Simulation summary

Si(001)-2×1 surface without adsorbates, band of the Si-H stretch of SiH bonded to three Si (one mode per cell) at the reacting site after the step GeH4(g) → GeH3* + H* (at the two atoms of one dimer (bare Si and bare Si)), 2.4 nm² cell | GGA-PBEsol (remark: not checked against measurements; the product may have lower forms; rough, from few k-points) | IR band intensity per simulation cell (sum over both field directions parallel to the surface) 2.0 km/mol